First-principles data

Q: What does LDA give for RuTiW4Ta4 (P-1)?
A: The density of states within about 0.4 eV of the Fermi level is 0.655 states/eV per atom.

Task: estimate the r2SCAN result for Ti2WNi (Immm).
Answer: density of states within about 0.4 eV of the Fermi level 0.612 states/eV per atom

Task: estimate the r2SCAN result for NbAu3 (R-3m) (remark: doubtful: it relaxed to a cell whose proportions differ from the given one's by over 8%).
Answer: density of states within about 0.4 eV of the Fermi level 1.351 states/eV per atom and highest zone-centre vibration of the computed cell 155.9 cm⁻¹

Task: estimate the HSE06 result for Ca3La2Ba (P4/mmm).
Answer: density of states within about 0.4 eV of the Fermi level 1.132 states/eV per atom and highest zone-centre vibration of the computed cell 159.3 cm⁻¹